Computed values

PBEsol predicts that SnZnAu2SeTe3 (No. 8) has an E_f of -0.13 eV atom⁻¹.

PBEsol predicts that Pb3ZnSe2Te2 (R3m) has an E_f of -0.37 eV atom⁻¹.

PET-OMat-S (machine-learned potential) predicts that GaAl3Mo4Zr4 (No. 38) (biaxially strained by -2.4% in the (001) plane) has a total energy per atom referenced to zero strain of 20.25 meV/atom and a mean in-plane stress (negative in compression) of -7.797 GPa.

PBEsol gives In2Te3 (P21/m) a frequency of the lowest Γ-point optical mode (negative values denote imaginary frequencies) of 17.22 1/cm.

LDA predicts that AlZr3C (No. 221) has a cell volume per atom of 17.7 Å³/atom.

PBEsol gives BaSeI (No. 71) an E_f of -1.71 eV atom⁻¹.

rev-vdW-DF2 predicts that HfZnN2 (No. 156) (+4.5% axial strain along [0001] at fixed cross-section) has a computed direct band gap of 2.008 eV.

PBEsol+D4 gives ordered Cs0.5Li0.5H (No. 160) a frequency of the lowest Γ-point optical mode (negative values denote imaginary frequencies) of -79.45 1/cm, a mean clamped-ion dielectric constant of 4.212, a polarization-averaged long-wavelength refractive index of 2.052 and a birefringence (ne − no) of 0.096.

DSH gives PbRb2Se2O8 (No. 166) (with the lattice vectors of K2PbSe2O8) a computed energy gap of 7.06 eV.

r2SCAN predicts that NbSiSe (No. 129) has a computed energy gap of 0.00 eV.

Stillinger-Weber (force field) predicts that ordered CdS0.8Se0.2 (No. 8) (uniaxially strained by +1.5% along [010]) has a total energy per atom referenced to zero strain of 1.738 meV/atom and a uniaxial stress σ (positive in tension) of 1.432 GPa.

PBEsol gives VMn2 (I4/mmm) an E_f of -0.14 eV atom⁻¹.